DFT results

Crystal, Symmetry, System, Method, Work function φ [eV]
Al₉Ir₃Sc₂, C2/c, (010) face, r²SCAN, 3.75
FeSiTa₄, P4/mcc, (101) face, r²SCAN, 4.16
Co₂Cu₂SeTe₅, Pmmn, (021) face, r²SCAN, 5.21
Hf2In2N, P-3m1, (0001) surface, r²SCAN, 4.08
Ru3Zn, P21/m, (001) surface, r²SCAN, 4.66
Sc4TaN5, Immm, (105) surface, r²SCAN, 2.33
Ga₄Mn, Im3̄m, (321) face, r²SCAN, 4.31
O₇Sc₃Y₂, C2/m, (203̄) face, r²SCAN, 3.24
Rh3Te8, R-3, (11-20) surface, r2SCAN+rVV10, 4.93
Pd₄Pt₅Sc₅Sn₄Zn, I4̄, (120) face, LDA, 4.27
CuLa₂N₃, Immm, (110) face, r2SCAN+rVV10, 3.81
AsCo₃GaSiTa₃, C222, "(301) face, NSP calculation", r²SCAN, 4.36